DFT results

formula, space group, method, total magnetic moment per atom [Bohr magnetons per atom]
SnPd6Hf, #123, r2SCAN, 0.00
GaRhNi, #164, r2SCAN, 0.00
Cu4Sc2CaSi4, #71, r2SCAN, 0.00
Sb2S, #164, r2SCAN+D4, 0.00